Computed values

Q: What does r2SCAN+rVV10 shifted to the HSE06 gap give for monoclinic TaFeTe₃ (space group P2₁/m)?
A: The calculated offset of the absorption onset above the band gap is 0.19 eV, the direct absorption onset at α = 10 μm⁻¹ is 0.54 eV, the α_dir(589 nm) is 34 per μm and the maximum theoretical PV efficiency for a 0.5-micrometer-thick absorber (direct absorption only) is 4.0 %.

Q: What does r2SCAN+rVV10 shifted to the HSE06 gap give for orthorhombic TiTeSe₄ (space group Imma)?
A: The calculated offset of the absorption onset above the band gap is 0.34 eV, the direct absorption onset at α = 10 μm⁻¹ is 1.10 eV, the α_dir(589 nm) is 30 per μm and the maximum theoretical PV efficiency for a 0.5-micrometer-thick absorber (direct absorption only) is 11.7 %.

Task: estimate the r2SCAN shifted to the HSE06 gap result for orthorhombic Ga₃In₂P₃S₃ (space group Pmm2).
Answer: calculated offset of the absorption onset above the band gap 0.57 eV, direct absorption onset at α = 10 μm⁻¹ 3.55 eV, α_dir(589 nm) 0.00 per μm and maximum theoretical PV efficiency for a 0.5-micrometer-thick absorber (direct absorption only) 9.6 %

Q: What does r2SCAN+U shifted to the HSE06 gap give for Cu2Ti3W(PO4)6 (space group P1)?
A: The calculated offset of the absorption onset above the band gap is 0.06 eV, the direct absorption onset at α = 10 μm⁻¹ is 2.02 eV, the α_dir(589 nm) is 10 per μm and the maximum theoretical PV efficiency for a 0.5-micrometer-thick absorber (direct absorption only) is 27.3 %.